| Crystal | Case | Theory | Remark | Result |
|---|---|---|---|---|
| an isolated pair of neutral V and Cd atoms | lowest electronic state found, relative to the separate atoms | scalar-relativistic Hartree-Fock | not checked against measurements | energy relative to the separated atoms at R = 0.6 Å 1029.1 eV; energy relative to the separated atoms at R = 0.7 Å 580.7 eV; energy relative to the separated atoms at R = 0.8 Å 347.1 eV; energy relative to the separated atoms at R = 0.9 Å 218.8 eV; energy relative to the separated atoms at R = 1 Å 143.4 eV; energy relative to the separated atoms at R = 1.1 Å 96.62 eV |
| copper–germanium neutral-atom pair in isolation | lowest electronic state found, relative to the separate atoms | scalar-relativistic r2SCAN | not checked against measurements | energy relative to the separated atoms at R = 0.25 Å 9544.0 eV; energy relative to the separated atoms at R = 0.3 Å 6258.3 eV; energy relative to the separated atoms at R = 0.35 Å 4196.0 eV; energy relative to the separated atoms at R = 0.4 Å 2834.2 eV; energy relative to the separated atoms at R = 0.45 Å 1984.9 eV; energy relative to the separated atoms at R = 0.5 Å 1439.7 eV |
| an isolated pair of neutral Li and Si atoms | lowest electronic state found, relative to the separate atoms | scalar-relativistic PBE0 | not checked against measurements | energy relative to the separated atoms at R = 0.25 Å 697.0 eV; energy relative to the separated atoms at R = 0.3 Å 500.0 eV; energy relative to the separated atoms at R = 0.35 Å 370.4 eV; energy relative to the separated atoms at R = 0.4 Å 276.4 eV; energy relative to the separated atoms at R = 0.45 Å 207.0 eV; energy relative to the separated atoms at R = 0.5 Å 156.0 eV |
| an isolated pair of neutral Mn and Ta atoms | lowest electronic state found, relative to the separate atoms | scalar-relativistic PBE0 | not checked against measurements | energy relative to the separated atoms at R = 0.7 Å 661.5 eV; energy relative to the separated atoms at R = 0.8 Å 365.6 eV; energy relative to the separated atoms at R = 0.9 Å 206.7 eV |